DFT results

compound; case; theory; remark; result
HCHO adsorbed on Cl-precovered Ru(0001) with 5.9 Cl atoms per nm²; surface cell area 1.02 nm²; rev-vdW-DF2; -; "adsorbate net charge from Bader charge analysis -0.55 e; ΔΦ (after minus before adsorption) 0.08 eV; ω_max of the adsorbate (harmonic) 2985 1/cm"
MoF₆ adsorbed on B-precovered Mo(321) with 16.2 B atoms per nm²; surface cell area 1.11 nm²; rev-vdW-DF2; the search may have missed a lower arrangement of the layer; "adsorbate net charge from Bader charge analysis -1.29 e; ΔΦ (after minus before adsorption) 0.81 eV; ω_max of the adsorbate (harmonic) 667 1/cm"
CH3CO adsorbed on Rh(100); -; rev-vdW-DF2; -; "adsorbate net charge from Bader charge analysis -0.47 e; ΔWF on adsorption, 1.16 nm² per adsorbate -0.30 eV; ω_max of the adsorbate (harmonic) 3037 1/cm"
adsorbed CH₂CH₂OH on Ir(111) with preadsorbed PF₃ at 2.9 per nm²; surface cell area 1.03 nm²; rev-vdW-DF2; -; "adsorbate net charge from Bader charge analysis -0.03 e; ΔΦ (after minus before adsorption) -0.50 eV; ω_max of the adsorbate (harmonic) 3491 1/cm"